Simulation summary

Q: What does PBEsol give for tetragonal Sc2InAlN4 [P4mm] (+1.5% biaxial strain in the (001) plane)?
A: The E_strained − E_unstrained is 5.206 meV atom⁻¹ and the mean in-plane normal stress in the tension-positive convention is 5.108 GPa.